DFT results

HSE06 predicts that ordered Ba$_{0.5}$Sr$_{0.5}$Sc$_2$O$_4$ [F$\bar{4}$3m] has a calculated energy gap of 5.0 eV.
MACE-MPA-0 (machine-learned potential) gives Pd$_2$Au$_3$In$_3$ [P$\bar{6}$2m] a lowest ω$_{opt}$(Γ) (< 0 if imaginary) of 28.18 cm-1.
rev-vdW-DF2 predicts that NbMoSe5 [P21/m] (on the lattice of NbCrSe5) has a mean NN distance of 2.534 Å and a mean distance between the molybdenum site and the 6 closest atoms of 2.602 Å.
M08-SO predicts that SrCuSF [P4/nmm] (-2.4% uniaxial strain along [001]) has an absorption edge at α = 10 μm⁻¹ of 6.010 eV, a R at 589 nm of 11.10 %, a RI at 589 nm of 1.999, an absorption index k at 589 nm of 0.000, a RI at 193 nm of 2.606 and an absorption index k at 193 nm of 0.292.
r2SCAN gives MgCdHg2Te4 [R3m] a ΔH$_f$ of -0.5 eV atom⁻¹.
HSE06 predicts that Ag3Cu [Pmmn] has a density of electronic states g(E) within roughly 0.2 eV on either side of the Fermi level of 0.243 states/eV per atom.
PBEsol predicts that NaLi2AcBi2 [P-3m1] (on the lattice of NaLi2AcSb2) has a modulus of rigidity (Hill average) of 32.13 GPa, a Young's modulus (Voigt–Reuss–Hill average) of 77.96 GPa, a single-crystal elastic constant C11 of 91.83 GPa, a single-crystal elastic constant C12 of 20.66 GPa and a single-crystal elastic constant C13 of 26.16 GPa.
r²SCAN+SOC gives ScTiPbN [P$\bar{6}$m2] a calculated energy gap of 0.0 eV.
AM05 predicts that Ca3Al2P4 [C2/c] has a calculated energy gap of 1.2 eV.
TASK gives ordered As$_2$Te$_{1.5}$S$_{1.5}$ [Cm] (-1.2% biaxial strain in the (001) plane) a calculated energy gap of 1.1 eV.
r2SCAN predicts that ErIrSi3 [I4mm] (-1.6% uniaxial strain along [001]) has a density of electronic states g(E) within roughly 0.2 eV on either side of the Fermi level of 1.108 states/eV per atom, a spin polarisation of the electronic states near the Fermi level of -78.57 %, a largest local spin magnetic moment μ$_{spin}$ of 2.569 Bohr magnetons, a strain-induced change in total energy of 2.532 meV per atom and a σ (uniaxial, tension positive) of -2.917 GPa.
r2SCAN predicts that Ta$_4$Co$_3$Ir$_3$Al$_6$ [C2] has a calculated energy gap of 0.0 eV.